Simulation summary

PW6B95-D3(BJ)//ωB97X-D3(BJ) predicts that gaseous Pt(OOH)F5 (remark: the singlet is spin-contaminated, so the true gap may be twice this; a species has a lower, rearranged form; strong spin-orbit coupling is left out) has an ES − ET of 1.8 kJ mol⁻¹.